First-principles data

We ran r²SCAN on hydrogen interstitial near the interface between orthorhombic HfO2(100) and amorphous Al2O3 (0.2 Å into the amorphous Al2O3 from interface 1, bonded to 1 O at charge +1, bonded to 2 Al at charge -1) (remark: one site in one model; a metastable level in HSE06; the H stays a proton, with its electrons on the stack's own atoms; the same calculation in HSE06 missed its lab check) and found that its transition level above valence band of orthorhombic HfO2 (+1/0) is 4.57 eV. When the gas-phase ligand substitution of RhF6 with SiH3N(CH3)2, giving Rh(N(CH3)2)F5 and releasing SiH3F is calculated with ωB97M-V//ωB97X-D3(BJ) (remark: not checked against measurements; spin-contaminated), the reaction enthalpy at 298 K is -376.7 kJ/mol, the Gibbs energy of reaction at 100 °C and 1 bar is -376.4 kJ/mol, the Gibbs energy of reaction at 200 °C and 1 bar is -376.1 kJ/mol, the Gibbs energy of reaction at 300 °C and 1 bar is -375.8 kJ/mol and the Gibbs energy of reaction at 400 °C and 1 bar is -375.4 kJ/mol. When the (Be_Ga–Si_Ga) defect complex in monoclinic Ga2O3 (charge +1, spin 1/2, on the Ga site with 4 O at a mean 1.84 Å and the Ga site with 4 O at a mean 1.84 Å, about Cs symmetry, nucleus: Si with 4 O at 1.64 to 1.65 Å, part of the defect, 3.22 Å from the atom with the most spin) is calculated with PBEsol on HSE06 geometries, the net spin on the atom (in its Voronoi cell) is -0.001 electrons. When the reaction Sc(hfac)* + Hhfac(g) → Sc(hfac)2* + H* (on O) at a top Sc atom (originally bonded to 5 O) on bare bixbyite-type Sc2O3(111) (1.67 nm² cell) is calculated with r²SCAN+rVV10 (remark: not checked against measurements; a state may be metastable), the reaction energy of the ligand's uptake is -2.04 eV.